| formula | theory | predicted 5d → 4f emission energy Eem of Eu²⁺ [eV] |
|---|---|---|
| hexagonal barium dibromide | an estimate of Eu²⁺'s light (r2SCAN+U ΔSCF and a learned potential's force constants, scaled to measurement) | 3.04 |